BaSr7Au4 in P3m1 | rVV10 (remark: doubtful: it includes the strain energy of another functional's geometry) | mixing energy relative to Ba2Au and Sr2Au in the P-3m1 structure: 0.754 meV atom⁻¹
CoCu2 in C2/m, no. 12, on the lattice of IrCu2 | DFT (PBEsol) | average distance from each atom to its closest neighbor: 2.488 Å | ⟨d_NN⟩ (Co site, 12-fold coordination): 2.589 Å